Simulation summary

Within r2SCAN meta-GGA, Zn2GaTaN4 (Pmn2_1, No. 31) (remark: without LO-TO splitting) is found to have an ω_max(Γ) of 821 cm⁻¹.
Ca2Bi10O17 (P1, No. 1) was studied in r2SCAN+rVV10 (remark: without LO-TO splitting), where its ω_max(Γ) equals 673 cm⁻¹.